DFT results

Formula	Space group	System	Theory	Calculated band gap [eV]
NiNb$_{8}$	Fmmm, No. 69	under 4 GPa pressure	HSE06	0.00